Calculated properties

compound, space group, case, functional, remark, largest shift of a host atom [Å]
RbGeVCl6, P312, "neutral He interstitial, 27-atom cell", DFT (r2SCAN), -, 0.035
Ag₂Al₇SrY₂, "C2/m, monoclinic", "neutral strontium self-interstitial, supercell size: 36 atoms", DFT (r2SCAN), -, 1.270
Na₄NiO₆Te, "P-1, triclinic", "neutral oxygen monovacancy (site 3 of 6), supercell size: 48 atoms", hybrid DFT (HSE06), -, 0.377
FeO₆PbSr₂, "P2₁/c, monoclinic", "neutral interstitial hydrogen atom, supercell size: 40 atoms", DFT (r2SCAN), not the ground state, 0.245
NO₂SrTa, "I4cm, tetragonal", "neutral nitrogen monovacancy, supercell size: 40 atoms", DFT (r2SCAN), -, 0.402
N₃WY, "Pmc2₁, orthorhombic", "neutral nitrogen monovacancy (site 1 of 3), supercell size: 30 atoms", DFT (r2SCAN), -, 0.235
PdS₄Sn, "C2/m, monoclinic", "neutral sulfur self-interstitial, supercell size: 36 atoms", r2SCAN+D3(BJ), -, 0.401
Al₃GaInP₅, "P1, triclinic", "neutral gallium monovacancy, supercell size: 40 atoms", DFT (r2SCAN), -, 0.261
ZrAgCu, P-6m2, "neutral C interstitial, 36-atom cell", DFT (r2SCAN), -, 0.329
Al₂LaPd₄Y, "P-6m2, hexagonal", "neutral palladium self-interstitial, supercell size: 32 atoms", DFT (r2SCAN), -, 2.898
O₈Si₃Ti, "P3, trigonal", "neutral silicon self-interstitial, supercell size: 36 atoms", hybrid DFT (HSE06), -, 0.559
Ca₂Pt₃Si₄Ti, "P-4m2, tetragonal", "neutral silicon self-interstitial, supercell size: 30 atoms", DFT (r2SCAN), -, 1.444
LuCuO2, P63/mmc, "neutral He interstitial, 32-atom cell", hybrid DFT (HSE06), -, 0.315
Mg₂S₄TeZn₃, "Cm, monoclinic", "neutral interstitial copper atom, supercell size: 30 atoms", DFT (r2SCAN), -, 0.210
H₅La₂, "I4₁/amd, tetragonal", "neutral interstitial oxygen atom, supercell size: 28 atoms", DFT (r2SCAN), -, 2.561
KTaO3, Pm-3m, "neutral O interstitial, 40-atom cell", DFT (r2SCAN), -, 0.709
SnSi7C2, Cm, "neutral Si vacancy (site 4 of 7), 30-atom cell", DFT (r2SCAN), -, 0.447
BaCuZn₂, "R-3m, rhombohedral", "neutral interstitial carbon atom, supercell size: 32 atoms", DFT (r2SCAN), -, 0.402
Cs₂S₂Zn, "Ibam, orthorhombic", "neutral interstitial oxygen atom, supercell size: 30 atoms", DFT (r2SCAN), -, 0.388
GeNi₁₄V, "P4/mmm, tetragonal", "neutral interstitial oxygen atom, supercell size: 32 atoms", DFT (r2SCAN), -, 0.319
Mo₃ReS₆Se₂, "Pmm2, orthorhombic", "neutral selenium self-interstitial, supercell size: 24 atoms", r2SCAN+D3(BJ), doubtful: a label or description may not fit the structure that was computed, 1.145
BiCu₆O₈, "Fm-3m, cubic", "neutral copper self-interstitial, supercell size: 30 atoms", DFT (r2SCAN), -, 0.069
Pt₃RuY₄, "P4/mmm, tetragonal", "neutral platinum monovacancy (site 1 of 2), supercell size: 32 atoms", DFT (r2SCAN), "doubtful: the cell, or its vacuum, may be too small for this result", 0.068
InNb₁₂Sb₃, "Pmmm, orthorhombic", "neutral interstitial carbon atom, supercell size: 32 atoms", DFT (r2SCAN), -, 0.374